Task: estimate the r2SCAN+U result for alpha-nickel pyrophosphate (P21/c) (at 600 K).
Answer: upper cut-off frequency enclosing 50% of the integrated spectral thermal conductivity κ(ω) 64 1/cm and upper cut-off frequency enclosing 90% of the integrated spectral thermal conductivity κ(ω) 186 1/cm

Task: estimate the r2SCAN+U result for δ-manganese orthogermanate (at 300 K).
Answer: upper cut-off frequency enclosing 50% of the integrated spectral thermal conductivity κ(ω) 93 1/cm and upper cut-off frequency enclosing 90% of the integrated spectral thermal conductivity κ(ω) 257 1/cm